Computed values

compound  theory  remark  E$_{ad}$ (negative = bound) [eV]  formation energy relative to Mo(s), HI(g), H$_{2}$O(g) and H$_{2}$(g) [eV]
surface-bound MoOI$_{3}$ on (10-11)-oriented hexagonal MoSi$_{2}$ with silicon termination  RPBE//rev-vdW-DF2  the same calculation in rev-vdW-DF2 missed its lab check; the surface itself rearranges  -1.63  -2.59